We ran GGA-PBE on CrGe₂La (space group Cmcm) (strained +3.38% in shear between [100] and [001]) and found that its computed energy band gap is 0.00 eV.